Simulation summary

Compound	Space group	Method	Cell volume per atom [Å³ per atom]
HgMg2S2Se	R3m	r2SCAN+D3(BJ)-ATM	24.6